According to PBEsol, TlCs2Cl3 (Immm) (+1.5% biaxial strain in the (001) plane) has an E(ε) − E(0) of 1.350 meV atom⁻¹ and an average in-plane stress (tensile positive) of 0.375 GPa.
According to rev-vdW-DF2, GeSi5 (I-4m2) (-1.6% uniaxial strain along [001]) has an E(ε) − E(0) of 1.919 meV atom⁻¹ and a uniaxial stress σ (positive in tension) of -1.809 GPa.
According to PET-MAD-S 1.6+D3(BJ) (machine-learned potential), Cu2SiO3 (Cmc21) (+0.8% biaxial strain in the (100) plane) has an E(ε) − E(0) of 0.759 meV atom⁻¹ and an average in-plane stress (tensile positive) of 1.807 GPa.
According to r2SCAN, Li2O (Fm-3m) (+0.5% uniaxial strain along [001]) has an E(ε) − E(0) of 0.016 meV atom⁻¹ and a uniaxial stress σ (positive in tension) of 0.866 GPa.
According to optPBE-vdW, Al2GaAs3 (I-4m2) (+2% uniaxial strain along [001]) has an E(ε) − E(0) of 2.130 meV atom⁻¹ and a uniaxial stress σ (positive in tension) of 1.493 GPa.
According to LDA, 10H-silicon carbide (P3m1) (+0.5% uniaxial strain along [0001]) has an E(ε) − E(0) of 0.431 meV atom⁻¹ and a uniaxial stress σ (positive in tension) of 2.729 GPa.
At the PET-OMAD-S+D3(BJ) (machine-learned potential) level, beta-TaNO (+0.8% biaxial strain in the (010) plane) shows an E(ε) − E(0) of 1.954 meV atom⁻¹ and an average in-plane stress (tensile positive) of 3.840 GPa.
According to r2SCAN, yttrium oxytelluride (I4/mmm) (-0.8% uniaxial strain along [100]) has an E(ε) − E(0) of 0.751 meV atom⁻¹ and a uniaxial stress σ (positive in tension) of -1.462 GPa.
According to PET-OMat-S (machine-learned potential), Pd2YGe2 (I4/mmm) (+1% uniaxial strain along [100], other dimensions held) has an E(ε) − E(0) of 0.816 meV atom⁻¹ and a uniaxial stress σ (positive in tension) of 1.424 GPa.
According to LDA, Zn4S2SeTe (Pm) (-0.8% uniaxial strain along [100]) has an E(ε) − E(0) of 0.502 meV atom⁻¹ and a uniaxial stress σ (positive in tension) of -0.957 GPa.
At the r2SCAN level, BaCaNi (P21/m) (-1% uniaxial strain along [100]) shows an E(ε) − E(0) of 0.136 meV atom⁻¹ and a uniaxial stress σ (positive in tension) of -0.121 GPa.
According to r2SCAN, InAl2As3 (Imm2) (-2.4% biaxial strain in the (001) plane) has an E(ε) − E(0) of 9.874 meV atom⁻¹ and an average in-plane stress (tensile positive) of -2.746 GPa.